DFT (PBE) gives ordered Al0.25In0.75P in P-43m a Voigt–Reuss–Hill shear modulus of 34.87 GPa, an aggregate Young's modulus Y (VRH) of 88.96 GPa, an excess enthalpy over a mechanical mixture of F-43m InP and F-43m AlP of 10.01 meV atom⁻¹, a Poisson's ratio νH in the Hill approximation of 0.276, an empirical Vickers hardness estimate of 5.265 GPa and a polycrystalline P-wave velocity of 5.209 km s⁻¹.